Simulation summary

With GGA-PBEsol, we obtain for monoclinic cadmium nitride (CdN$_{6}$) (C2, no. 5) a static relative permittivity of 8.

Calculations on rhombohedral Sr$_{3}$Be$_{3}$SbAs$_{2}$H$_{3}$ (R3, no. 146) with GGA-PBEsol yield a static relative permittivity of 14.

Calculations on trigonal dipotassium sulfite (P$\bar{3}$m1, no. 164) with GGA-PBEsol yield a static relative permittivity of 8.

With GGA-PBEsol, we obtain for trigonal barium titanium vanadium oxide (BaTiV$_{2}$O$_{8}$) (P$\bar{3}$m1, no. 164) a static relative permittivity of 21.

With r²SCAN, we obtain for triclinic CdHgC$_{4}$N$_{4}$Se$_{3}$S (P1, no. 1) a static relative permittivity of 6.

With GGA-PBEsol, we obtain for orthorhombic CaYAgSSe$_{2}$ (Cmcm, no. 63) a static relative permittivity of 21.

Calculations on Rb2NaGaI4 (P2/m) with GGA-PBEsol yield a static relative permittivity of 9.

With GGA-PBEsol, we obtain for orthorhombic Cd$_{2}$Mg$_{2}$S$_{3}$Se (Pmm2, no. 25) (P = 2 GPa) a static relative permittivity of 8.

Calculations on tetragonal sodium cadmium orthophosphate (I$\bar{4}$, no. 82) ((100) plane strained biaxially by -3%) with GGA-PBEsol yield a static relative permittivity of 6.

Calculations on tetragonal LaYO$_{2}$H$_{2}$ (P$\bar{4}$m2, no. 115) with GGA-PBEsol yield a static relative permittivity of 17.

With r²SCAN, we obtain for trigonal sodium palladium fluoride (Na$_{2}$PdF$_{6}$) (P$\bar{3}$m1, no. 164) (P = 5 GPa) a static relative permittivity of 10.

Calculations on tetragonal CsK$_{2}$AsO$_{4}$ (I$\bar{4}$2m, no. 121) (P = 5 GPa) with GGA-PBEsol yield a static relative permittivity of 9.

With r²SCAN+D3(BJ)-ATM, we obtain for tetragonal bismuth orthoniobate (I4$_{1}$/a, no. 88) a static relative permittivity of 43. When BiNbO4 (Pnna) is measured, the static permittivity is 42.7 (ceramic, microwave, with 0.8 wt% V2O5 sintering aid, sintered 960 C).

Calculations on monoclinic calcium magnesium sulfide (Ca$_{5}$MgS$_{6}$) (C2/m, no. 12) with r²SCAN+D3(BJ)-ATM yield a static relative permittivity of 12.

Calculations on cubic IrPS (P2$_{1}$3, no. 198) with r²SCAN yield a static relative permittivity of 16.

With GGA-PBEsol, we obtain for InB3N4 (Cm) (remark: doubtful) a static relative permittivity of 13.

Calculations on monoclinic sodium lanthanum tantalum sulfide (NaLa$_{2}$TaS$_{6}$) (P2$_{1}$/c, no. 14) with r²SCAN yield a static relative permittivity of 31.

Calculations on orthorhombic lanthanum silver oxide (LaAgO$_{3}$) (Ama2, no. 40) with GGA-PBEsol yield a static relative permittivity of 15.

Calculations on trigonal Al$_{2}$CF$_{2}$ (P$\bar{3}$m1, no. 164) with GGA-PBEsol (remark: doubtful: two programs disagree under PBEsol) yield a static relative permittivity of 24.

With SOGGA, we obtain for K2NiF4-type Ba$_{2}$ZrO$_{4}$ a static relative permittivity of 47.

Calculations on Sr2TeH2 (I4/mmm) with r²SCAN yield a static relative permittivity of 12.

With r²SCAN+D3(BJ), we obtain for RhAsSe (P213) (at 20 GPa) a static relative permittivity of 20.

Calculations on monoclinic scandium bismuth oxide (ScBiO$_{3}$) (Cc, no. 9) ((100) plane strained biaxially by -1.5%) with r²SCAN yield a static relative permittivity of 39.

Calculations on tetragonal SrAgTeCl (P4/nmm, no. 129) with r²SCAN yield a static relative permittivity of 15.

Calculations on InGaAl4N6 (Cm, No. 8) with GGA-PBEsol yield a static relative permittivity of 10.

Calculations on trigonal tin monocarbide (P3m1, no. 156) ((0001) plane strained biaxially by +0.8%) with r²SCAN (remark: doubtful) yield a static relative permittivity of 13.

Calculations on orthorhombic BaSrI$_{2}$Br$_{2}$ (Pmn2$_{1}$, no. 31) with GGA-PBEsol yield a static relative permittivity of 11.

With GGA-PBEsol, we obtain for NaBaSF (P4/nmm) (+3.6% uniaxial strain along [001]) a static relative permittivity of 12.

With r²SCAN+D4, we obtain for cubic zinc dioxide (Pa$\bar{3}$, no. 205) (+1% biaxial (110) strain at constant perpendicular cell length) a static relative permittivity of 10.

Calculations on tetragonal InGa$_{2}$P$_{2}$As (I$\bar{4}$m2, no. 119) with GGA-PBEsol (remark: doubtful) yield a static relative permittivity of 15.

Calculations on Y2ScNa3O6 (C2/m) with GGA-PBEsol yield a static relative permittivity of 16.

Calculations on orthorhombic magnesium metaborate (Cccm, no. 66) with r²SCAN yield a static relative permittivity of 12.